With r2SCAN+rVV10, we obtain for C4H7N3O5S (#9) a mean electron effective mass of 15.00 m_e.